Computed values

Within HSE06 on r2SCAN+rVV10 geometries, layered hexagonal phase of GaN containing zinc at 16.7% and zirconium at 16.7% of the cation sites, constrained to stay flat (stress-free, one quasi-random Ga32Zn8Zr8N48 cell) (remark: this method missed its lab check) is found to have a theoretical E_gap (counting any defect levels) of 2.30 eV. oxygen interstitial defect in a-In-Ga-O, In/Ga = 1/5 (at a site where it rests at charge 0 as a peroxide ion, with O bonded to Ga at 1.85 Å, Ga at 2.34 Å, and O bonded to Ga at 1.96 Å, In at 2.18 Å, Fermi level at the conduction band minimum, against ½O2) was studied in DD-PBE0 (remark: a learned potential made the glass; not checked against measurements, and a related check on crystals missed; a single hole may be bound too weakly; one site in one model; includes a lasting rearrangement of the glass), where its defect formation energy E^f[X^q] for q = -1 equals -0.58 eV. Within scalar-relativistic ωB97M-V, an isolated neutral F–Se atom pair (lowest electronic state found, classical scattering by the repulsive part of the potential, by centre-of-mass energy) (remark: not checked against measurements) is found to have a momentum-transfer cross section at 100 eV of 2.58 Å², a momentum-transfer cross section at 300 eV of 1.59 Å², a momentum-transfer cross section at 1000 eV of 0.754 Å² and a momentum-transfer cross section at 3000 eV of 0.339 Å². Within PBE0-D3(BJ), the gas-phase reaction Zn(mmp)2 → Zn(mmp) + mmp (mmp: 1-methoxy-2-methyl-2-propoxo) is found to have a shortest Zn-O bond to the ligand that leaves, measured in the reactant before dissociation of 1.820 Å, a longest Zn-O bond length to the leaving ligand in the reactant of 2.237 Å, a total Mayer-Wiberg bond order to the leaving ligand of 0.47, a Σq_Bader over the atoms of the leaving ligand, reactant state of -0.65 e and an electronic dissociation energy to unrelaxed fragments of 407 kJ/mol. the reaction cyclo[CCH2CH2CH(O)CHCH2CH2CH]* → cyclo[CCH(O)CH2CH2CCHCH2CH2]* + H* on Rh(111) was studied in r2SCAN+rVV10//rev-vdW-DF2 (remark: not checked against measurements; the slab's lower magnetic state isn't used), where its ΔE_rxn (species adsorbed separately) equals -0.46 eV. Within r2SCAN+rVV10, layered hexagonal (held flat) AlN with Zn on 25% of the cation sites and W on 8.33% of the cation sites (stress-free, one quasi-random Al32Zn12W4N48 cell) (remark: an electronic state is unsure) is found to have a cell volume normalised by the number of cation sites of 20.84 Å³, a c/a lattice parameter ratio of 1.285 and a spin-only net moment per cell, calculation started from ferromagnetic alignment of 1 μB. Within r2SCAN, an O atom (bonded to 1 Ga and 2 Zn; to 1 Ga and 3 Zn without the defect; 3.86 Å from the defect) at interstitial H (charge -1; as a hydroxyl; nearest metals Zn at 2.5 Å, Zn at 2.7 Å, Zn at 2.8 Å, Ga at 2.9 Å and Ga at 3.0 Å) in amorphous ternary oxide containing gallium and zinc in a mole ratio of 1 to 2 (remark: not checked against measurements; a learned potential made the glass; it may ionize in a larger cell; metals trap two of the electrons, and in HSE06 such forms are almost never as stable as charge +1; without the cell's charged background, about 0.2 eV higher per unit of positive charge; with the core hole its sign may differ) is found to have an initial-state O 1s core-level shift (CLS) from the mean O binding energy in the defect-free film of 0.01 eV and an initial-state O 1s core-level binding energy shift relative to the same atom in the defect-free structure of -0.34 eV. atomic F adsorbed on hydroxylated monoclinic ZrO2(-111), with 2.3 terminal OH, 2.3 bridging OH and 2.3 H2O per nm² (coverage 0.75 per nm²) was studied in r2SCAN+rVV10, where its q_ads (Bader, net) equals -0.76 e, its vacuum level shift upon adsorption equals 0.20 eV and its modulus of the adsorbate's Hirshfeld-projected spin magnetic moment equals 0.00 μB.